Simulation summary

[strained cells' levels (r2SCAN, without spin-orbit coupling)] ScVO2(TeO3)2 (P21/c): electrons' deformation potential = 0.8 eV
[strained cells' levels (r2SCAN, without spin-orbit coupling)] MgBe2Se3 (Cmc21), temperature: 900, bands: hse06, carriers: electrons, doping: 19: electrons' deformation potential = 1.7 eV
[strained cells' levels (r2SCAN, without spin-orbit coupling)] Ga4GeSb2Se (I-4, tetragonal), temperature: 600, bands: hse06, carriers: electrons, doping: 19: electrons' deformation potential = 5.9 eV
[strained cells' levels (r2SCAN, without spin-orbit coupling)] MgSb2Te4 (R-3m, rhombohedral): electrons' deformation potential = 2.2 eV
[strained cells' levels (r2SCAN, without spin-orbit coupling)] magnesium indate (Imma, orthorhombic): electrons' deformation potential = 4.0 eV
[strained cells' levels (r2SCAN, without spin-orbit coupling)] ScAlCO (R-3m, rhombohedral), temperature: 900, bands: hse06, carriers: electrons, doping: 19: electrons' deformation potential = 2.3 eV
[strained cells' levels (r2SCAN, without spin-orbit coupling)] cesium fluorosulfinate (Pnma, orthorhombic): electrons' deformation potential = 1.1 eV
[strained cells' levels (r2SCAN, without spin-orbit coupling)] Cd5Te4S (I-4), temperature: 600, bands: hse06, carriers: electrons, doping: 19: electrons' deformation potential = 4.7 eV
[strained cells' levels (r2SCAN, without spin-orbit coupling)] molybdenum sulfoselenide (P-3m1, trigonal): electrons' deformation potential = 2.2 eV
[strained cells' levels (r2SCAN, without spin-orbit coupling)] Cu2ZnGeTeS3 (P1, triclinic), temperature: 600, bands: hse06, carriers: electrons, doping: 19: electrons' deformation potential = 5.6 eV
[strained cells' levels (r2SCAN, without spin-orbit coupling)] ZnBe2Te3 (Cc, monoclinic): electrons' deformation potential = 2.0 eV
[strained cells' levels (r2SCAN, without spin-orbit coupling)] rock salt strontium monotelluride: electrons' deformation potential = 3.7 eV